Simulation summary

Formula; Case; Functional; Remark; Result
Ti-doped polar orthorhombic HfO2 (Pca2₁) with Ti on 6.25% of cation sites; (001) film at +2% biaxial strain, one quasi-random Hf30Ti2O64 cell, uniform polarization reversal with oxygen crossing the cation planes, through Pbcm; HSE06 on r2SCAN+rVV10 geometries; not checked against measurements; switching barrier 205.8 meV per formula unit
(Mg, Sn)-codoped w-GaN with Mg on 25% and Sn on 25% of cation sites; stress-free, one quasi-random Ga24Mg12Sn12N48 cell, lowest unconstrained path found for polarization reversal in 48 formula units; LDA; not checked against measurements; switching barrier 93.2 meV per formula unit
(Mg, Zr)-codoped w-Al0.75Sc0.25N with Mg on 2.08% and Zr on 2.08% of cation sites; stress-free, one quasi-random Al34Sc12ZrMgN48 cell, lowest unconstrained path found for polarization reversal in 48 formula units; r2SCAN+rVV10; not checked against measurements; switching barrier 73.8 meV per formula unit
wurtzite GaN with Sr on 4.17% of the cation sites and Sn on 4.17% of the cation sites; stress-free, one quasi-random Ga44Sr2Sn2N48 cell, lowest unconstrained path found for polarization reversal in 48 formula units; LDA; not checked against measurements; switching barrier 104.1 meV per formula unit
wurtzite Al0.75Sc0.25N with Zr on 6.25% of the cation sites and compensating vacancies on 2.08% of the cation sites; (0001) film at +1% biaxial strain, one quasi-random Al32Sc12Zr3N48 cell, uniform polarization reversal through the layered hexagonal structure; r2SCAN; not checked against measurements; "switching barrier 159.7 meV per formula unit; energy of the reversed state relative to the start, with the dopants left in place 8.8 meV per formula unit; spontaneous polarization (half the charge switched along c) 95.7 μC/cm²"
wurtzite polymorph of Al0.75Sc0.25N with As substituting for 4.17 of every 100 anions; stress-free, one quasi-random Al36Sc12N46As2 cell, uniform polarization reversal through the layered hexagonal structure; r2SCAN+rVV10; not checked against measurements; "switching barrier 206.6 meV per formula unit; energy of the reversed state relative to the start, with the dopants left in place 41.3 meV per formula unit; spontaneous polarization (half the charge switched along c) 111.7 μC/cm²"
(Li, Ta)-codoped w-AlN with Li on 4.17% and Ta on 4.17% of cation sites; stress-free, one quasi-random Al44Li2Ta2N48 cell, uniform polarization reversal through the layered hexagonal structure; LDA; not checked against measurements; "switching barrier 126.9 meV per formula unit; energy of the reversed state relative to the start, with the dopants left in place 4.1 meV per formula unit; spontaneous polarization (half the charge switched along c) 131.3 μC/cm²"
polar orthorhombic (Pca21) ZrO2 with Ca on 6.25% of the cation sites and Nb on 12.5% of the cation sites; stress-free, one quasi-random Zr26Nb4Ca2O64 cell, uniform polarization reversal with oxygen crossing the cation planes, through Pbcm; HSE06 on r2SCAN+rVV10 geometries; not checked against measurements; switching barrier 150.7 meV per formula unit
polar Pca2₁ HfO2 with cation-site Gd and anion-site F fractions of 6.25% and 3.12% respectively; stress-free, one quasi-random Hf30Gd2O62F2 cell, uniform polarization reversal with oxygen crossing the cation planes, through Pbcm; r2SCAN+rVV10; not checked against measurements; "switching barrier 168.1 meV per formula unit; energy of the reversed state relative to the start, with the dopants left in place 6.8 meV per formula unit; spontaneous polarization (half the charge switched along c) 66.8 μC/cm²"
Se-substituted polar orthorhombic Hf0.5Zr0.5O2 (Pca2_1) with Se on 3.12% of the anion sites; stress-free, one quasi-random Hf16Zr16O62Se2 cell, uniform polarization reversal with the polar and spacer layers swapping roles; PBEsol; not checked against measurements; "switching barrier 104.5 meV per formula unit; energy of the reversed state relative to the start, with the dopants left in place 43.6 meV per formula unit; spontaneous polarization (half the charge switched along c) 58.7 μC/cm²"
lanthanum-doped HfO2 in the polar Pca2_1 phase, La on 12.5% of cation sites with compensating V_O on 3.12% of O sites; (001) film at -2% biaxial strain, one quasi-random Hf28La4O62 cell, uniform polarization reversal with oxygen crossing the cation planes, through Pbcm; PBEsol; "not checked against measurements; the polar phase is strongly distorted"; "switching barrier 177.0 meV per formula unit; energy of the reversed state relative to the start, with the dopants left in place 69.3 meV per formula unit; spontaneous polarization (half the charge switched along c) 78.6 μC/cm²"
scandium-doped HfO2 in the polar Pca2_1 phase, Sc on 6.25% of cation sites with compensating V_O on 1.56% of O sites; (001) film at 0% biaxial strain, one quasi-random Hf30Sc2O63 cell, uniform polarization reversal with oxygen crossing the cation planes, through Pbcm; PBEsol; not checked against measurements; "switching barrier 167.8 meV per formula unit; energy of the reversed state relative to the start, with the dopants left in place 1.8 meV per formula unit; spontaneous polarization (half the charge switched along c) 67.2 μC/cm²"
polar orthorhombic (Pca21) ZrO2 with Mg on 3.12% of the cation sites and Nb on 6.25% of the cation sites; stress-free, one quasi-random Zr29Nb2MgO64 cell, lowest unconstrained path found for polarization reversal in 32 formula units; r2SCAN+rVV10; not checked against measurements; switching barrier 31.3 meV per formula unit
polar orthorhombic (Pca21) HfO2 with Y on 6.25% of the cation sites and Ta on 6.25% of the cation sites; (001) film at +2% biaxial strain, one quasi-random Hf28Y2Ta2O64 cell, uniform polarization reversal with oxygen crossing the cation planes, through Pbcm; HSE06 on r2SCAN+rVV10 geometries; not checked against measurements; switching barrier 203.9 meV per formula unit
polar Pca2₁ HfO2 with cation-site La and anion-site H fractions of 3.12% and 1.56% respectively; stress-free, one quasi-random Hf31LaO63H cell, uniform polarization reversal with the polar and spacer layers swapping roles; r2SCAN+rVV10; "not checked against measurements; another path to the same state is lower"; switching barrier 91.5 meV per formula unit
polar orthorhombic (Pca21) ZrO2 with Sn on 6.25% of the cation sites; (001) film at -2% biaxial strain, one quasi-random Zr30Sn2O64 cell, lowest unconstrained path found for polarization reversal in 32 formula units; PBEsol; "not checked against measurements; the path passes a structure below both polar states"; switching barrier 26.4 meV per formula unit
wurtzite AlN with Ca on 16.7% of the cation sites and Si on 16.7% of the cation sites; (0001) film at +1% biaxial strain, one quasi-random Al32Ca8Si8N48 cell, uniform polarization reversal through the layered hexagonal structure; PBEsol; not checked against measurements; "switching barrier 377.4 meV per formula unit; energy of the reversed state relative to the start, with the dopants left in place -6.7 meV per formula unit; spontaneous polarization (half the charge switched along c) 122.1 μC/cm²"
wurtzite AlN with Si on 2.08% of the cation sites and C on 2.08% of the anion sites; stress-free, one quasi-random Al47SiCN47 cell, uniform polarization reversal through the layered hexagonal structure; HSE06 on r2SCAN+rVV10 geometries; not checked against measurements; switching barrier 233.5 meV per formula unit
polar orthorhombic (Pca21) HfO2 with Sr on 3.12% of the cation sites and Mo on 3.12% of the cation sites; stress-free, one quasi-random Hf30SrMoO64 cell, uniform polarization reversal with oxygen crossing the cation planes, through Pbcm; r2SCAN; not checked against measurements; "switching barrier 167.8 meV per formula unit; energy of the reversed state relative to the start, with the dopants left in place 1.9 meV per formula unit; spontaneous polarization (half the charge switched along c) 70.3 μC/cm²"
(Mg, Sn)-codoped w-GaN with Mg on 8.33% and Sn on 8.33% of cation sites; stress-free, one quasi-random Ga40Mg4Sn4N48 cell, lowest unconstrained path found for polarization reversal in 48 formula units; r2SCAN; not checked against measurements; switching barrier 105.3 meV per formula unit
polar Pca2₁ Hf0.5Zr0.5O2 with cation-site Al and anion-site Cl fractions of 6.25% and 3.12% respectively; stress-free, one quasi-random Hf15Zr15Al2O62Cl2 cell, uniform polarization reversal with the polar and spacer layers swapping roles; r2SCAN; not checked against measurements; "switching barrier 35.6 meV per formula unit; energy of the reversed state relative to the start, with the dopants left in place 27.2 meV per formula unit; spontaneous polarization (half the charge switched along c) 33.4 μC/cm²"
wurtzite-phase Al0.67Sc0.33N in which 4.17% of the anions are replaced by carbon and 4.17% by oxygen; stress-free, one quasi-random Al32Sc16C2N44O2 cell, uniform polarization reversal through the layered hexagonal structure; HSE06 on r2SCAN+rVV10 geometries; not checked against measurements; switching barrier 86.5 meV per formula unit
wurtzite AlN with Mg on 25% of the cation sites and W on 8.33% of the cation sites; stress-free, one quasi-random Al32Mg12W4N48 cell, lowest unconstrained path found for polarization reversal in 48 formula units; r2SCAN+rVV10; not checked against measurements; switching barrier 81.1 meV per formula unit
(Zn, Si)-codoped w-AlN with Zn on 16.7% and Si on 16.7% of cation sites; (0001) film at +2% biaxial strain, one quasi-random Al32Zn8Si8N48 cell, lowest unconstrained path found for polarization reversal in 48 formula units; r2SCAN; not checked against measurements; switching barrier 86.0 meV per formula unit
polar orthorhombic (Pca21) ZrO2 with Ba on 3.12% of the cation sites and Nb on 6.25% of the cation sites; stress-free, one quasi-random Zr29Nb2BaO64 cell, uniform polarization reversal through the tetragonal structure; r2SCAN+rVV10; not checked against measurements; "switching barrier 37.8 meV per formula unit; energy of the reversed state relative to the start, with the dopants left in place -6.6 meV per formula unit; spontaneous polarization (half the charge switched along c) 53.6 μC/cm²"
gallium-doped ZrO2 in the polar Pca2_1 phase, Ga on 6.25% of cation sites with compensating V_O on 1.56% of O sites; (111) film at +1% biaxial strain, one quasi-random Zr30Ga2O63 cell, lowest unconstrained path found for polarization reversal in 32 formula units; PBEsol; not checked against measurements; switching barrier 24.8 meV per formula unit
zinc-doped Hf0.5Zr0.5O2 in the polar Pca2_1 phase, Zn on 3.12% of cation sites with compensating V_O on 1.56% of O sites; (001) film at 0% biaxial strain, one quasi-random Zr16Hf15ZnO63 cell, uniform polarization reversal with the polar and spacer layers swapping roles; HSE06 on r2SCAN+rVV10 geometries; not checked against measurements; switching barrier 49.2 meV per formula unit
wurtzite GaN with Mg on 25% of the cation sites and Mo on 8.33% of the cation sites; stress-free, one quasi-random Ga32Mg12Mo4N48 cell, lowest unconstrained path found for polarization reversal in 48 formula units; PBEsol; not checked against measurements; switching barrier 83.8 meV per formula unit
wurtzite-type ZnO with beryllium substituted on 8.33% of the cation sites; (0001) film at -2% biaxial strain, one quasi-random Zn44Be4O48 cell, uniform polarization reversal through the layered hexagonal structure; HSE06 on r2SCAN+rVV10 geometries; not checked against measurements; switching barrier 329.3 meV per formula unit
polar orthorhombic (Pca21) ZrO2 with N on 1.56% of the anion sites and H on 1.56% of the anion sites; stress-free, Zr32O62NH cell, uniform polarization reversal with the polar and spacer layers swapping roles; PBEsol; not checked against measurements; "switching barrier 47.8 meV per formula unit; energy of the reversed state relative to the start, with the dopants left in place 17.5 meV per formula unit; spontaneous polarization (half the charge switched along c) 54.0 μC/cm²"
(Mg, Zr)-codoped w-AlN with Mg on 16.7% and Zr on 16.7% of cation sites; (0001) film at +3% biaxial strain, one quasi-random Al32Mg8Zr8N48 cell, uniform polarization reversal through the layered hexagonal structure; r2SCAN; not checked against measurements; "switching barrier 99.9 meV per formula unit; energy of the reversed state relative to the start, with the dopants left in place -5.7 meV per formula unit; spontaneous polarization (half the charge switched along c) 95.3 μC/cm²"
(Mg, Zr)-codoped w-GaN with Mg on 8.33% and Zr on 8.33% of cation sites; (0001) film at +2% biaxial strain, one quasi-random Ga40Mg4Zr4N48 cell, uniform polarization reversal through the layered hexagonal structure; r2SCAN+rVV10; not checked against measurements; "switching barrier 339.8 meV per formula unit; energy of the reversed state relative to the start, with the dopants left in place 1.4 meV per formula unit; spontaneous polarization (half the charge switched along c) 117.3 μC/cm²"